Calculated properties

Q: What does r²SCAN give for LaSr3O4 in C2/m?
A: The volume is 17.1 Å³/atom.

Q: What does r²SCAN give for IrRu3 in P-6m2?
A: The resistivity times mean free path, ρλ (in the basal plane) is 5.095 10⁻¹⁶ Ω m², the resistivity times mean free path, ρλ (along c) is 5.807 10⁻¹⁶ Ω m² and the energy relative to the P63/mmc structure is 25.39 meV/atom.

Q: What does evGW0@PBEsol give for ScRbO2 in I-42d?
A: The calculated band gap is 5.31 eV.

Task: estimate the MACE-MPA-0 (machine-learned potential) result for TaNb in Fd-3m.
Answer: energy of formation 0.00 eV/atom